Calculated properties

With r²SCAN on r²SCAN+rVV10 geometries, we obtain for an unsupported 8-cation-layer ZrO$_{2}$ (001) slab cleaved from the tetragonal P42/nmc phase (top and bottom surfaces each with 2 H$_{2}$O added per 26 Å², Miller indices of the 3.6 × 3.6 × 5.2 Å cell) (remark: not checked against measurements; it may have no barrier to the lower form; only metastable) an excess energy over the bulk monoclinic (P21/c) polymorph and free H$_{2}$O molecules at 0 K of 115.6 meV per cation.

With r²SCAN+rVV10, we obtain for an unsupported (011) nanosheet comprising 8 cationic layers of m-Hf$_{0.5}$Zr$_{0.5}$O$_{2}$ (P21/c) (Hf/Zr in alternate layers, double-sided adsorption, 2 H$_{2}$O per side, cell area 38 Å²) (remark: not checked against measurements) an excess energy over the bulk monoclinic (P21/c) polymorph and free H$_{2}$O molecules at 0 K of 79.0 meV per cation.